[PBE0-D3(BJ)//ωB97X-D3(BJ)] Al(C2H5)3 + HCl → Al(C2H5)2Cl + C2H6 (gas-phase protonolysis) (remark: the same calculation in ωB97M-V missed its lab check on activation energies): activation enthalpy at 298 K relative to the separated reactants on the singlet surface = -21.9 kJ mol⁻¹
[detailed balance with unit sticking on optB88-vdW//rev-vdW-DF2] C6H6 on CsCl-structured RuSi(110), mixed Ru/Si termination (remark: the same calculation in rev-vdW-DF2 missed its lab check on binding energies): lg(k_des/s⁻¹) at T = 200 °C = 10.4, lg(k_des/s⁻¹) at T = 300 °C = 11.5, lg(k_des/s⁻¹) at T = 400 °C = 12.2
[CCSD(T)//ωB97X-D3(BJ)] gas-phase dissociative ionization e⁻ + SnH(OMe) → SnH⁺ + OCH3 + 2 e⁻ (remark: not checked against measurements): minimum energy thermochemically required for the reaction at 0 K = 10.64 eV
[r2SCAN] amorphous InGaZnO4 with a low mass density of 5.53 g cm⁻³, O atom (bonded to 1 Ga and 3 Zn; 3.91 Å from the defect) at an O vacancy (charge +2; the missing O was bonded to 1 In, 1 Ga and 1 Zn; nearest metals Ga at 2.0 Å, Zn at 2.1 Å, In at 2.3 Å, Ga at 2.6 Å and Ga at 3.3 Å) (remark: such values missed their lab check; a learned potential made the glass; includes a lasting rearrangement of the glass): ¹⁷O quadrupolar coupling constant C_Q = -3.90 MHz, quadrupolar asymmetry parameter ηQ = 0.41
[r2SCAN+rVV10] amorphous Si3N4 with 4.3 NH2 and 4.3 NH per 100 Å² of surface, reaction N-H* + Si3H8 → N-SiH(SiH3)2* + H2, supercell area of 1.16 nm² (remark: not checked against measurements; its edge-sharing tetrahedra may be unusually reactive; one patch of a glass that a learned potential made; the slab has a lower form): reaction energy with the products still adsorbed, referenced to the separated reactants = -0.70 eV, energy of the separated products relative to the separated reactants = -0.62 eV, desorption energy of the gaseous by-product = 0.08 eV
[r2SCAN+rVV10//rev-vdW-DF2] the reaction CH3N(CH)CH3* → CH3N(C)CH3* + H* on Rh(111) (remark: the same calculation in rev-vdW-DF2 missed its lab check; the slab's lower magnetic state isn't used): activation energy (Ea) relative to the adsorbed reactant state = 0.44 eV
[a collision-limit estimate on ωB97M-V//PBE0-D3(BJ)] gas-phase reaction RhCp(chd) → Rh(chd) + Cp, chd: 1,3-cyclohexadiene (remark: not checked against measurements; unsure, as CCSD(T) disagrees; a structure keeps a stray imaginary mode): maximum possible log10 k∞ at 200 °C, k∞ in s⁻¹ = -27.0, maximum possible log10 k∞ at 300 °C, k∞ in s⁻¹ = -18.7, maximum possible log10 k∞ at 400 °C, k∞ in s⁻¹ = -12.8
[PBEsol] cubic Ir in Fm-3m, no. 225, random distribution of P on the Ir sublattice, c = 5.8/100 per lattice site: theoretical density = 21.5 g/cm³, volumetric strain with respect to the ideal crystal with an equal number of sites (error bar of at least 0.5 percentage points) = 0.1 %
[PBE0-D3(BJ)//ωB97X-D3(BJ)] gas-phase dissociative electron attachment e⁻ + HfCpH3 → HfH3⁻ + Cp (remark: not checked against measurements; a ground state's spin is unsure): minimum energy thermochemically required for the reaction at 0 K = 4.36 eV
[RPBE//rev-vdW-DF2] reaction Mo((CH3)3CN)2(N(CH3)2)2* → Mo(CH3C(CH2)(CH3)N)((CH3)3CN)(N(CH3)2)2* + H* on Mo(110) precovered with 3.4 N(CH3)2 per nm², A = 1.75 nm² (remark: the layer rearranges into a higher form than its reference, and a lower one may exist): apparent activation energy relative to the gas-phase reactant = 6.67 eV
[r2SCAN] 1.56 at.% Sb-substituted Ge (Fd-3m, impurity density 6.8×10²⁰ cm⁻³), periodically repeated neutral dopants, lattice constants fixed at the undoped r2SCAN values, no SOC, L-point conduction band edge (remark: not checked against measurements): rms electron–impurity matrix element times supercell volume at momentum transfer 0.96 Å⁻¹, 0.02 eV from the band edge = 7 eV Å³
[rev-vdW-DF2] Cl adatom on bare TiN(111), Ti-terminated (remark: the program warned about an electronic state): shortest distance to an Ti atom at the transition state of the lowest-barrier hop = 2.41 Å, zTS − z_top(clean) for the lowest-barrier hop = 1.87 Å, Bader charge at the saddle point of the lowest-barrier hop = -0.74 e, absolute value of the Hirshfeld-projected spin moment on the adatom, easiest-hop TS = 0.01 Bohr magnetons
[r2SCAN+rVV10] adsorbed Fe(CO)5 on bare Cu(111), molecularly adsorbed at 1.14 per nm² (remark: this method missed its lab check; at best metastable, as a reacted form is lower in r2SCAN+rVV10): adsorption energy, defined as E(adsorbate/surface) − E(surface) − E(free adsorbate) = -0.55 eV
[r2SCAN-D4//ωB97X-D3(BJ)] gas-phase dissociative electron attachment e⁻ + nPr → CH3CH2CH⁻ + H, parent molecule: propyl radical (remark: not checked against measurements): minimum energy thermochemically required for the reaction at 0 K = 4.06 eV
[ωB97M-V//r2SCAN+rVV10] Ge(001)-(2×1):H, reaction GaCl3(g) + H* → GaCl2* + HCl(g) (exchange with a surface group; the two bonds swap partners) at a surface Ge atom, surface supercell of 2.56 nm² (remark: not checked against measurements): E_ads before reaction (negative = bound) = -0.82 eV, overall reaction energy, from separated reactants to separated products = 0.00 eV, energy of reaction from isolated reactants to adsorbed products, before any product desorbs = -0.39 eV, desorption energy of the gaseous product = 0.39 eV
[r2SCAN-D4/SMD//B3LYP-D4] cleavage of the Si–N bond of the silicon nitride cluster model Si(NH2)(OH)2-NHSiH3 by H3PO4 in aqueous solution, 3 additional explicit H₂O, etchant at 1 mol L⁻¹, associative reaction path (remark: this method missed its lab check): reactant-complex free energy at 25 °C, referenced to the free reactants = -23.5 kJ mol⁻¹, relative Gibbs energy of TS1 (Si-O formation, 25 °C, separated reactants taken as zero) = 0.7 kJ mol⁻¹, relative free energy ΔG of the adduct IM1 at 25 °C (separated reactants taken as zero) = -41.3 kJ mol⁻¹, G_rel of the 2nd TS (H transfer, 25 °C, reference: reactants at infinite separation) = -21.5 kJ mol⁻¹, ΔG of the second intermediate vs. separated reactants (adduct, 25 °C) = -42.9 kJ mol⁻¹, G(TS3, Si-N breaking) − ΣG(isolated reactants) at 25 °C = -21.7 kJ mol⁻¹
[r2SCAN on r2SCAN+rVV10 geometries] O–H⁺ bonded proton at the (110)-plane 180° domain wall in Pca2₁ orthorhombic HfO2, with the tetragonal pattern reversed and the polar layers in register, charge +1, defect at (0.25, 0.75, 0.25) of the non-polar parent's cell, 3-fold O site, one defect per 73 Å² of wall, wall moving with oxygen crossing the cation plane (remark: not checked against measurements; depends on the cell's width): barrier to domain-wall motion in the defect-free reference, same wall area = 0.283 eV
[harmonic transition-state theory on rev-vdW-DF2] reaction Cu(acac)2* → Cu(CH3C(O)CHC(CH2)O)(acac)* + H* on Al-terminated θ-CuAl2(001) precovered with 1.6 acac per nm², 1.83 nm² cell, acac: acetylacetonate (remark: this method missed its lab check on clean surfaces' barriers; the surface itself rearranges; the layer rearranges into a higher form than its reference, and a lower one may exist; it may split as it lands; may be too fast, as any rise to the separated fragments isn't counted): log10 of the forward rate constant in s⁻¹ at 200 °C = 2.3, log10 of the forward rate constant in s⁻¹ at 300 °C = 4.0, log10 of the forward rate constant in s⁻¹ at 400 °C = 5.3
[ωB97X-D3(BJ)] transition state for the gas-phase protolysis reaction MoO2Cl2 + HI → MoO2ClI + HCl, along the singlet reaction coordinate: magnitude of the imaginary wavenumber = 618 cm⁻¹, sum of Hirshfeld charges on the atoms of the first reactant = -0.11 e
[r2SCAN] nitrogen-on-oxygen substitutional defect in amorphous indium-gallium-zinc oxide (In:Ga:Zn molar ratio of 1:4:1), 3-fold O site, pre-defect distances 1.83/1.87 Å to Ga and 2.25 Å to In (remark: a learned potential made the glass; not checked against measurements, and a related check on crystals missed; one site in one model): ΔE_rxn of O vacancy filling (½N2 reference, charge 0 → -1, EF = EC, negative when favored) = -0.11 eV, ΔE_rxn of O vacancy filling (½N2 reference, charge +2 → -1, EF = EC, negative when favored) = -0.47 eV
[r2SCAN] interstitial O in amorphous In-Ga-Zn oxide (In:Ga:Zn = 5:1:3), at a site where it rests at charge 0 as a peroxide ion, with O bonded to Ga at 1.87 Å, In at 2.20 Å, and O bonded to Zn at 1.98 Å, Zn at 2.07 Å, Fermi level at the conduction band minimum, against ½O2 (remark: a learned potential made the glass; not checked against measurements, and a related check on crystals missed; one site in one model): energy required to form the defect in charge state 0 = 0.98 eV, energy required to form the defect in charge state -2 = 0.14 eV
[r2SCAN] amorphous La2Si2O7 with one added Al atom, defect charge +3, ensemble average over cells (remark: not checked against measurements; a learned potential made the glass; a lower path may be missing): diffusion barrier for 10 Å of travel starting at the global-minimum site = 3.53 eV
[HSE06] vanadium on S's site in free-standing monolayer 2H-MoS2: thermodynamically stable charge state with the Fermi level at mid-gap = 0.00 e, highest accessible stable charge state q = 1 e, lowest accessible stable charge state q = -1 e
[ωB97M-V//ωB97X-D3(BJ)] gaseous MoO2(NMe2)⁺, cation of: (dimethylamido)dioxomolybdenum: ground-state spin multiplicity (2S + 1) = 1